DFT (PBE) predicts that GeSi11 in Cm has a formation energy per atom of 0.01 eV per atom. DFT (PBEsol) gives SrFe2SnO6 in P4/mmm a DOS near E_F (about ±0.2 eV) of 0.317 states/eV per atom, an electron spin polarization in an energy window around E_F of -1.03 % and a largest single-site spin moment (m_max) of 2.833 μ_B.